Computed values

| Formula | Symmetry | Method | Remark | Density of states N(E) averaged over approximately EF ± 0.2 eV [states/eV per atom] | ⟨vF⟩ [10⁵ m/s] |
|---|---|---|---|---|---|
| ZnSnBi2 | P4/mmm | HSE06 | doubtful | 0.455 | 10.81 |